Simulation summary

| formula | space group | system | method | remark | result | experiment |
|---|---|---|---|---|---|---|
| tetragonal cesium pertechnetate | - | - | LDA | doubtful: it relaxed to a cell whose proportions differ from the given one's by over 8% | volume 18.7 Å³/atom | - |
| GeSi2 | P-4m2, No. 115 | neutral germanium antisite on the silicon site (site 4 of 5), 48-atom cell | r2SCAN | - | calculated widest gap near the Fermi level 0.634 eV; calculated gap between filled and empty levels 0.634 eV | - |
| ReO3-type tungsten trioxide | - | - | r2SCAN | - | calculated widest gap near the Fermi level 0.938 eV; calculated gap between filled and empty levels 0.938 eV | WO3 (P21/c): band gap = 2.7 eV (n-type) |
| SrBPO5 | P3121 | neutral H interstitial, 24-atom cell | HSE06 | doubtful: differences from other cells or methods may come from unequal k-meshes, smearings or other settings | largest spin moment on one atom 0.688 μB | - |
| Cu15Ni | P-6m2, No. 187 | neutral oxygen interstitial, 48-atom cell, Cu-rich | r2SCAN+rVV10 | - | formation energy -0.20 eV | - |
| Cu2PdPt8(100) slab | C2/m, No. 12 | 13.4 Å film | vdW-DF-cx | - | density of states within about 0.2 eV of the Fermi level 1.387 states/eV per atom | - |
| SnNi2Ce2 | Immm, No. 71 | - | PBEsol | - | density of states within about 0.2 eV of the Fermi level 2.145 states/eV per atom; spin polarisation near the Fermi level 26.94 %; largest spin moment on one atom 0.246 μB | - |
| MoVTa2C2 | P3m1, No. 156 | substitutional zirconium impurity at the vanadium site, 1 in 4 | PET-OMat-S (machine-learned potential) | - | substitution energy 0.19 eV | - |